First-principles data

At the r²SCAN+DMFT at 600 K with a fixed double counting level, La₂TiVO₆ (P2₁/c, no. 14) (double counting: fixed, kelvin: 600) shows a magnetic-ion PDOS normalized to the total DOS at the poorer DMFT gap edge (0 when the gap is absent or determined by a wide band) of 0.00 %.
At the r²SCAN+rVV10 level, CuZn4S4Cl (P213) shows a volume per atom of 19.6 Å³ per atom.
At the r²SCAN+rVV10 level, RbLi₁₁TaSb₃S₁₆ (P2₁, no. 4) shows a Wulff shape flatness of 2.83, a fraction of the Wulff shape covered by the predominant {hkl} family of 50 %, an area-weighted mean surface energy from the Wulff construction of 0.28 J/m2 and an energy of formation for a particle 5 nanometres in size of -1.001 eV/atom.
According to DFT-HSE06, RbNbO₃ (P4mm, no. 99) has a computed energy gap of 3.10 eV.
According to r²SCAN+rVV10, MgNiSc2Te4 (Fd-3m) has an elastic shear modulus of 12 GPa and a modulus of elasticity in tension of 32 GPa.
At the DFT-r2SCAN level, eta-carbide-type Zr₃Zn₃O shows a largest atomic magnetic moment of 0.04 μ_B, a μ_0M_s of 0.03 T and an absolute value of the spin polarization at EF of 10 %.
At the the single-layer tool (HSE06, on r²SCAN+rVV10's structure) level, CuPSe₂ (P2₁/c, no. 14) shows an isolated monolayer bandgap (HSE06) of 2.11 eV.
According to HSE06+D3, Mg2Zn2As2Te (R-3m) has a computed smallest direct gap of 1.88 eV, a computed E_gap with SO coupling of 0.72 eV, a mass density of 5.44 g/cm³ and an E_hull (compound itself excluded from the hull) of 5 meV/atom.
According to the study of a defect in DD-RSH-CAM (with r²SCAN's lattice and size correction), O vacancy in Hf7SnO16 (P1) has a donor ionisation energy EC − ED calculated with DD-RSH-CAM of 2.79 eV and a deepest defect level from the nearest band edge (DD-RSH-CAM) of 2.79 eV.
According to DFT-HSE06, SnVO₄ (Cmmm, no. 65) has a volume per atom of 10.8 Å³ per atom.
At the DFT-r2SCAN level, the (10-11) surface of LaMg2Ni9 (R-3m) shows a surface formation energy of 1.76 J/m2.
According to DFT-r2SCAN, AgGeF₅ (C2/c, no. 15) has a total magnetic moment per atom of 0.00 μ_B/atom.